Simulation summary

Q: What does PBE give for mattagamite (cobalt ditelluride)?
A: The largest atomic moment is 0.37 μB, the magnetisation is 0.07 T, the size of the spin polarisation at Fermi level is 12 % and the lead of parallel spins over the best other order is 3 meV per magnetic atom.